Simulation summary

Task: estimate the r2SCAN+U result for tetragonal CrHfF6 (I4/mmm, #139).
Answer: Bader partial charge averaged over Cr sites 1.67 e, Bader partial charge averaged over Hf sites 2.93 e and Bader partial charge averaged over F sites -0.77 e